Calculations on BaSrHf2O6 in Cmmm (-1.5% uniaxial strain along [100]) with AM05 yield a computed electronic band gap of 3.56 eV.

With DFT (PBEsol), we obtain for AgAuTe in Fddd a unit cell dimension a of 10.00 Å, a b lattice parameter of 10.93 Å, a unit cell dimension c of 11.16 Å, a mass per unit volume of 9.411 g/cc and a mean nearest-neighbour distance of 2.660 Å.